First-principles data

Q: What does r²SCAN+rVV10 give for Na2Pb3PuSe6 [C2/m]?
A: The largest on-site spin moment (sphere-integrated) is 4.31 μ_B.